Task: estimate the vdW-DF3-opt1 result for ZnSr<sub>2</sub>La<sub>2</sub> (Fmmm).
Answer: density of states within about 0.4 eV of the Fermi level 1.386 states/eV per atom

Measurements on GaPt5P (P4/mmm) find a = 3.897, c = 6.651 Å (tetragonal).
Q: What does r²SCAN give for GaPt<sub>5</sub>P (P4/mmm)?
A: The lattice constant a is 3.913 Å and the lattice constant c is 6.888 Å.